[band alignment (HSE06, as a correction to r2SCAN+rVV10)] Cs2PrTe2I [P-3m1], (01-12) surface, against: GaAs (remark: 4f levels left out): ΔEc relative to GaAs (HSE06, most stable surface) = 1.33 eV, HSE06 valence band offset (hole barrier) from GaAs at the most stable surface = -0.54 eV, lower of the HSE06 electron and hole injection barriers from GaAs = -0.54 eV